First-principles data

[HISS] interstitial H in non-crystalline In-Ga oxide of metal ratio In:Ga = 3:1, simulation cell of 180 atoms, sample ID 2, Fermi level at the conduction band bottom, energies vs. ½H2 (remark: a learned potential made the glass; not checked against measurements): defect formation energy at the lowest-energy site, q = +1 = -1.04 eV, ΔEf(q = -1) at the lowest-energy site, with q = -1 limited to the hydride = 0.40 eV, formation energy of the charge -1 defect at its most stable site as an OH group with two electrons trapped alongside = -0.09 eV
[BEEF-vdW on rev-vdW-DF2 geometries] bare W(110), ordered monolayer of the alcohol C4H10O (R-OH → RO* + ½ H2, R = butyl) (remark: this kind of calculation missed its lab check): surface coverage that minimizes the energy per molecule (out of 3.54, 4.04 and 4.72) = 4.04 molecules/nm²
[optB88-vdW//rev-vdW-DF2] reaction CH2CCHCCH* + O* → CHCCHCCH* + OH* on the Mo(110) surface (remark: not checked against measurements): reaction energy relative to isolated adsorbed species, without coadsorbate interactions = 0.46 eV
[RPBE-D3//r²SCAN+rVV10] SiH2I2 on the Ge(100)-(2×1):Cl surface, one Cl on every dimer atom, adsorbed as the whole molecule, 0.78 per square nanometre (remark: not checked against measurements; at best metastable, as a reacted form is lower in r2SCAN+rVV10): E_ads (negative for stable adsorption) = -0.30 eV
[ωB97M-V//ωB97X-D3(BJ)] gaseous H3PO4, name: phosphoric acid: vertical ionization potential = 11.47 eV
[r²SCAN + spin-orbit coupling + Boltzmann transport with a constant mean free path] CsCl-type ZnRh, r2SCAN lattice parameters and atomic positions (remark: not checked against measurements): three-axis average of the transverse orbital MR at a field-mean free path product of 100 T nm = 0.17 %, three-axis average of the transverse orbital MR at a field-mean free path product of 1000 T nm = 8.8 %, orbital contribution to the longitudinal magnetoresistance at Bλ = 100 T nm, averaged over x, y and z = 0.046 %, orbital contribution to the longitudinal magnetoresistance at Bλ = 1000 T nm, averaged over x, y and z = 1.6 %
[LAK on r²SCAN geometries] amorphous InGaZnO4 (a-InGaZnO4), Ga atom (bonded to 4 O at 1.83 to 1.93 Å), defect-free, melt-quenched sample 4 (remark: such values missed their lab check; a learned potential made the glass): NQCC C_Q for Ga-71 = 20.0 MHz
[HSE06 + Boltzmann transport with a constant mean free path] InNi2Sc [Fm-3m], r2SCAN lattice parameters and atomic positions (remark: the same calculation in r2SCAN missed its lab check): 295 K Hall concentration (unsigned, from the mean Hall coefficient) = 7.08 ×10²² cm⁻³, Hall mobility at 295 K normalized to a 1 nm mean free path = 0.972 cm²/Vs
[DFT-r2SCAN] amorphous indium-zinc oxide (5:1 In:Zn), O atom (bonded to 3 In and 1 Zn; 2.66 Å from the defect) at an O vacancy holding two H (charge +2; as one H on metal and a hydroxyl; the missing O was bonded to 3 In; nearest metals In at 2.1 Å, In at 2.1 Å, In at 2.3 Å, In at 3.4 Å and In at 3.6 Å) (remark: such values missed their lab check; a learned potential made the glass; includes a lasting rearrangement of the glass): nuclear quadrupole coupling constant C_Q of ¹⁷O = 1.78 MHz, asymmetry parameter of the nuclear quadrupole interaction = 0.67
[r²SCAN + Boltzmann transport with a constant mean free path] Hg3Ca [P6_3/mmc], r2SCAN lattice parameters and atomic positions (remark: not checked against measurements): three-axis average of the transverse orbital MR at a field-mean free path product of 100 T nm = 4.6 %, three-axis average of the transverse orbital MR at a field-mean free path product of 1000 T nm = 79 %, orbital contribution to the longitudinal magnetoresistance at Bλ = 100 T nm, averaged over x, y and z = 2.6 %, orbital contribution to the longitudinal magnetoresistance at Bλ = 1000 T nm, averaged over x, y and z = 38 %
[r²SCAN+rVV10] one Rh atom on free-standing monolayer h-BN with a four-atom hole (one N and its three neighbours) whose 6 rim atoms each carry one H, where it lands, in a periodic sheet of 74 atoms: highest occupied eigenvalue aligned to the electrostatic vacuum potential on the atom's side = -4.25 eV, lowest unoccupied eigenvalue aligned to the electrostatic vacuum potential on the atom's side = -2.96 eV
[HSE06 ΔSCF] Al0.25Ga0.75N capped with SiO2 on its polar surfaces, Si atom (bonded to 3 O at 1.55 to 1.65 Å and 1 N at 1.78 Å; 1.1 Å into the amorphous SiO2 from the interface at the N face (000-1) of Al0.25Ga0.75N) in a stack (remark: atoms' shifts narrowly missed their lab check; one small model of the interface; the frozen core made Si's shifts 12% too large in test molecules): Si 2p binding energy shift relative to the average inside the amorphous SiO2 = -0.74 eV